Simulation summary

amorphous InGaZnO4 quenched at 270 K/ps, O atom (neighbours Ga at 1.96 Å (which has 4 O), Zn at 2.04 Å (4 O), Zn at 2.05 Å (4 O), In at 2.12 Å (5 O); 2.32 Å from the defect) at an O vacancy (charge +2; the missing O was bonded to 2 In and 1 Zn; nearest metals Zn at 2.0 Å, In at 2.5 Å, In at 2.6 Å, Zn at 2.8 Å and Zn at 3.0 Å), 1 eV broadening, energy scale calibrated to ZnO's measured peak; r2SCAN with half a core hole (remark: such values missed their lab check; a learned potential made the glass; includes a lasting rearrangement of the glass); onset of the O K-edge absorption (where the cross-section reaches 0.25 Mb) 532.22 eV; centroid of the O K-edge absorption (over 528 to 548 eV) 538.43 eV; peak energy of the O K-edge absorption (the only peak) 537.7 eV